{"formula": "VSeI", "sg": "P21/m", "xc": "r²SCAN+rVV10", "maximum local magnetic moment [μB]": 1.86, "saturation magnetization [T]": 0.29}
{"formula": "Sr2CuO3", "sg": "Immm", "xc": "r²SCAN+rVV10", "maximum local magnetic moment [μB]": 0.45, "saturation magnetization [T]": 0.00, "energy by which FM order is favored over the best competing order [meV per magnetic atom]": -74, "measured": "ordered moment = 0.06 μB (for Cu)"}
{"formula": "L10 CrPt", "xc": "DFT-PBE", "maximum local magnetic moment [μB]": 2.56, "saturation magnetization [T]": 0.00, "magnitude of the spin polarization at the Fermi level [%]": 0.0, "energy by which FM order is favored over the best competing order [meV per magnetic atom]": -398, "measured": "CrPt (CuAu (L1_0) type, P4/mmm): ordered moment = 2.24 μB (for Cr, 298 K, neutron diffraction)"}
{"formula": "CrSeCl", "sg": "I41md", "xc": "DFT (r2SCAN)", "maximum local magnetic moment [μB]": 2.96, "saturation magnetization [T]": 0.53}
{"formula": "Tl2FeAuCl6", "sg": "I4/mmm", "xc": "r²SCAN+U+rVV10", "maximum local magnetic moment [μB]": 3.87, "saturation magnetization [T]": 0.00, "energy by which FM order is favored over the best competing order [meV per magnetic atom]": -149}
{"formula": "NiScO3", "sg": "C2/m", "xc": "r²SCAN+U", "maximum local magnetic moment [μB]": 1.91, "saturation magnetization [T]": 0.00, "energy by which FM order is favored over the best competing order [meV per magnetic atom]": -51.4}
{"formula": "LiAc2Si2O7", "sg": "P-421m", "xc": "DFT (r2SCAN)", "maximum local magnetic moment [μB]": 0.04, "saturation magnetization [T]": 0.06, "magnitude of the spin polarization at the Fermi level [%]": 71, "energy by which FM order is favored over the best competing order [meV per magnetic atom]": 44}
{"formula": "Na2CoI4", "sg": "I-42m", "xc": "DFT (r2SCAN)", "maximum local magnetic moment [μB]": 2.49, "saturation magnetization [T]": 0.11, "energy by which FM order is favored over the best competing order [meV per magnetic atom]": 0.0}